Computed values

crystal	space group	case	theory	distance between Ti and its 4 nearest As neighbours [Å]
zinc-blende InAs	F-43m	Ti on In's site, charge +1	DFT (PBEsol)	2.49